| crystal | system | theory | remark | result |
|---|---|---|---|---|
| *CHCHCCHCH → *CHCHCCHC + *H over Ni(111) | - | optB88-vdW//rev-vdW-DF2 | not checked against measurements | reaction energy (each species adsorbed separately) 0.15 eV |
| Ru (0001), bare | reaction Ru(dmpd)2 → C14H21Ru* + H* (by C-H scission; Ru(dmpd)2 = bis(2,4-dimethylpentadienyl)ruthenium) at a full inhibitor layer of acetylacetone (enol) (bound by Hacac → C5H7O2* + ½ H2; 2.5 per nm²), lateral cell area: 1.57 nm² | rev-vdW-DF2//r2SCAN+rVV10 | not checked against measurements; the inhibitors move aside, over an unknown barrier | reaction energy (from the separated reactants to the adsorbed products) 0.26 eV |